| crystal | space group | case | method | remark | result |
|---|---|---|---|---|---|
| Ge2SnS3Se3 | P3m1 | - | HSE06+D3(BJ) | doubtful: it includes the strain energy of another functional's geometry | enthalpy of formation -0.34 eV atom⁻¹ |
| silver rhodium sulfide AgRhS2 | R-3m | - | SCAN | - | mean atomic volume 19.2 A^3/atom |
| intermetallic HfPt2Ga | P6_3/mmc | - | PET-OMAD-S (machine-learned potential) | without LO-TO splitting | highest optical phonon frequency at Γ 216 1/cm |
| strontium copper germanide SrCuGe2 | R-3m | - | r2SCAN meta-GGA | - | mean atomic volume 21.1 A^3/atom |
| potassium gold sulfide KAuS2 | P4/mbm | - | r2SCAN meta-GGA | - | ρ_calc 5.022 g cm⁻³; mean nearest-neighbour (NN) spacing 2.615 Å; length of lattice vector a 7.514 Å; c 3.516 Å; S-site bond length averaged over the 2 nearest neighbours 2.366 Å |
| Pd4ZnCuAl2 | Cmmm | - | HSE06 hybrid DFT | - | calculated bandgap 0.00 eV |
| In7P4Sb3 | R3m | - | r2SCAN+SOC | doubtful: it includes the strain energy of another functional's geometry | enthalpy of formation -0.26 eV atom⁻¹ |
| intermetallic MnPt2 | Immm | with the lattice vectors of VPt2 | optB86b-vdW | - | near-Fermi-level density of states (DOS, window half-width ≈ 0.2 eV) 1.182 states/eV per atom; ⟨vF⟩ 3.371 10⁵ m/s; DOS spin polarization near EF 47.62 %; maximum site-projected spin moment 3.296 μ_B |